{"formula": "Na2Se3Tl2", "sg": "C2/m, monoclinic", "xc": "r²SCAN+rVV10 shifted to the HSE06 gap", "index of refraction at 589 nm for light polarized 52° from the c-axis": 0.84, "n(589 nm) at 36° from the a axis": 2.67, "refractive index nb at 589 nm": 2.78}
{"formula": "K3Mo(PO4)2", "sg": "P-3m1", "xc": "r²SCAN+U shifted to the HSE06 gap", "ordinary refractive index at 589 nm": 1.75, "index of refraction along c at a wavelength of 589 nm": 1.74}
{"formula": "AsBiNa2Te4", "sg": "P2/m, monoclinic", "xc": "r²SCAN+rVV10 shifted to the HSE06 gap", "refractive index at 589 nm for light polarized nearly perpendicular to the ab plane": 4.49, "refractive index nb at 589 nm": 5.76, "n(589 nm) at 5° from the a axis": 5.74}
{"formula": "Br8Li2NpSr", "sg": "P-1, triclinic", "xc": "r²SCAN+rVV10 shifted to the HSE06 gap", "principal refractive index at 589 nm (53° from b)": 1.83, "index of refraction at 589 nm for light polarized 31° from the c-axis": 1.87, "n(589 nm) at 33° from the a axis": 1.90}
{"formula": "O8Si2UY", "sg": "I-4m2, tetragonal", "xc": "r²SCAN+U shifted to the HSE06 gap", "ordinary refractive index at 589 nm": 1.94, "index of refraction along c at a wavelength of 589 nm": 2.00}
{"formula": "MgB2H6", "sg": "P1", "xc": "r²SCAN shifted to the HSE06 gap", "n(589 nm) at 44° from the a axis": 1.47, "n(589 nm) at 47° from the a axis": 1.48, "index of refraction at 589 nm for light polarized 37° from the c-axis": 1.49}
{"formula": "Ag2MnSnTe4", "sg": "I-42m, tetragonal", "xc": "r²SCAN+rVV10 shifted to the HSE06 gap", "ordinary refractive index at 589 nm": 2.92, "index of refraction along c at a wavelength of 589 nm": 3.07}
{"formula": "BiInS5Sn2", "sg": "Cmc21, orthorhombic", "xc": "r²SCAN+rVV10 shifted to the HSE06 gap", "refractive index at 589 nm for light polarized along a": 4.48, "refractive index nb at 589 nm": 3.65, "index of refraction along c at a wavelength of 589 nm": 4.10}
{"formula": "Ca3BN3", "sg": "P4/mmm", "xc": "r²SCAN shifted to the HSE06 gap", "ordinary refractive index at 589 nm": 2.22, "index of refraction along c at a wavelength of 589 nm": 2.71}
{"formula": "CdGeRb2Te4", "sg": "I-42m, tetragonal", "xc": "r²SCAN+rVV10 shifted to the HSE06 gap", "ordinary refractive index at 589 nm": 2.92, "index of refraction along c at a wavelength of 589 nm": 3.31}
{"formula": "Br6PaPd", "sg": "C2/m, monoclinic", "xc": "r²SCAN+rVV10 shifted to the HSE06 gap", "index of refraction along c at a wavelength of 589 nm": 1.67, "refractive index nb at 589 nm": 2.20, "refractive index at 589 nm normal to the bc plane": 2.45}
{"formula": "S2Se4V2W", "sg": "P3m1, trigonal", "xc": "r²SCAN+rVV10 shifted to the HSE06 gap", "ordinary refractive index at 589 nm": 3.97, "index of refraction along c at a wavelength of 589 nm": 2.99}
{"formula": "Ge2Se6Tl3U", "sg": "C2/m, monoclinic", "xc": "r²SCAN+rVV10 shifted to the HSE06 gap", "refractive index at 589 nm for light polarized nearly perpendicular to the ab plane": 3.97, "refractive index nb at 589 nm": 4.11, "n(589 nm) at 9° from the a axis": 4.28}
{"formula": "Ag5F8Zn", "sg": "I-4, tetragonal", "xc": "r²SCAN shifted to the HSE06 gap", "ordinary refractive index at 589 nm": 3.88, "index of refraction along c at a wavelength of 589 nm": 1.87}
{"formula": "BaILaO2", "sg": "P21/m, monoclinic", "xc": "r²SCAN+rVV10 shifted to the HSE06 gap", "n (λ = 589 nm, E nearly ⊥ bc)": 1.95, "refractive index nb at 589 nm": 1.98, "index of refraction at 589 nm for light polarized 6° from the c-axis": 2.01}
{"formula": "Ag2CrO4", "sg": "Fddd", "xc": "r²SCAN shifted to the HSE06 gap", "refractive index at 589 nm for light polarized along a": 3.15, "refractive index nb at 589 nm": 2.70, "index of refraction along c at a wavelength of 589 nm": 2.91}
{"formula": "F7HgNa2Ni", "sg": "Imma, orthorhombic", "xc": "r²SCAN+U shifted to the HSE06 gap", "refractive index at 589 nm for light polarized along a": 1.54, "refractive index nb at 589 nm": 1.64, "index of refraction along c at a wavelength of 589 nm": 1.64}
{"formula": "AgCdCl6Sc", "sg": "P-31c, trigonal", "xc": "r²SCAN+rVV10 shifted to the HSE06 gap", "ordinary refractive index at 589 nm": 1.94, "index of refraction along c at a wavelength of 589 nm": 1.93}
{"formula": "Dy3NOS2", "sg": "C2/m, monoclinic", "xc": "r²SCAN shifted to the HSE06 gap", "n(589 nm) at 38° from the a axis": 2.40, "index of refraction at 589 nm for light polarized 48° from the c-axis": 2.42, "refractive index nb at 589 nm": 2.45}
{"formula": "C10H12I8N2Te", "sg": "C2/c, monoclinic", "xc": "r²SCAN+rVV10 shifted to the HSE06 gap", "refractive index nb at 589 nm": 2.93, "index of refraction at 589 nm for light polarized 50° from the c-axis": 2.34, "n(589 nm) at 33° from the a axis": 2.61}
{"formula": "Cl5InKPu", "sg": "P-1, triclinic", "xc": "r²SCAN+rVV10 shifted to the HSE06 gap", "index of refraction along c at a wavelength of 589 nm": 1.77, "n(589 nm) at 3° from the a axis": 1.77, "refractive index at 589 nm nearly normal to the ac plane": 1.79}
{"formula": "AgBiSnS4", "sg": "Imma", "xc": "r²SCAN+rVV10 shifted to the HSE06 gap", "refractive index at 589 nm for light polarized along a": 3.25, "refractive index nb at 589 nm": 3.34, "index of refraction along c at a wavelength of 589 nm": 3.39}
{"formula": "Na4O4Sn", "sg": "P-1, triclinic", "xc": "r²SCAN shifted to the HSE06 gap", "n(589 nm) at 28° from the a axis": 1.69, "principal refractive index at 589 nm (38° from b)": 1.69, "index of refraction at 589 nm for light polarized 17° from the c-axis": 1.73}
{"formula": "F3HMgRb2", "sg": "Immm, orthorhombic", "xc": "r²SCAN shifted to the HSE06 gap", "refractive index at 589 nm for light polarized along a": 1.52, "refractive index nb at 589 nm": 1.51, "index of refraction along c at a wavelength of 589 nm": 1.51}
{"formula": "F6Ge2LiNa", "sg": "C2/c, monoclinic", "xc": "r²SCAN shifted to the HSE06 gap", "refractive index nb at 589 nm": 1.53, "index of refraction at 589 nm for light polarized 10° from the c-axis": 1.55, "n (λ = 589 nm, E nearly ⊥ bc)": 1.63}
{"formula": "CoNa3O8Tl3", "sg": "R-3m, rhombohedral", "xc": "r²SCAN shifted to the HSE06 gap", "ordinary refractive index at 589 nm": 2.47, "index of refraction along c at a wavelength of 589 nm": 2.10}
{"formula": "F6PtRbTl", "sg": "P312, trigonal", "xc": "r²SCAN shifted to the HSE06 gap", "ordinary refractive index at 589 nm": 1.62, "index of refraction along c at a wavelength of 589 nm": 1.59}
{"formula": "Pb2CdPuO6", "sg": "C2/m", "xc": "r²SCAN shifted to the HSE06 gap", "principal refractive index at 589 nm (3° from b)": 2.40, "index of refraction at 589 nm for light polarized 12° from the c-axis": 2.42, "n(589 nm) at 25° from the a axis": 2.52}
{"formula": "O12Y4Zr3", "sg": "P1, triclinic", "xc": "r²SCAN shifted to the HSE06 gap", "index of refraction at 589 nm for light polarized 57° from the c-axis": 2.00, "n(589 nm) at 24° from the a axis": 2.04, "principal refractive index at 589 nm (34° from b)": 2.04}
{"formula": "IO6PbRb", "sg": "P6322, hexagonal", "xc": "r²SCAN shifted to the HSE06 gap", "ordinary refractive index at 589 nm": 1.90, "index of refraction along c at a wavelength of 589 nm": 1.78}
{"formula": "Cl3Sc", "sg": "R-3, rhombohedral", "xc": "r²SCAN+rVV10 shifted to the HSE06 gap", "ordinary refractive index at 589 nm": 1.90, "index of refraction along c at a wavelength of 589 nm": 1.85}
{"formula": "BaF4KLi", "sg": "Cmcm, orthorhombic", "xc": "r²SCAN shifted to the HSE06 gap", "refractive index at 589 nm for light polarized along a": 1.49, "refractive index nb at 589 nm": 1.50, "index of refraction along c at a wavelength of 589 nm": 1.49}